Calculated properties

compound  system  functional  remark  share of sites most stable in charge state +1 [%]
interstitial H in amorphous Sn-Zn oxide (Sn:Zn = 1:1)  16 sampled sites that can trap electrons, Fermi level at the conduction band minimum  HSE06 (relaxed in HSE06)  a learned potential made the glass; not checked against measurements  100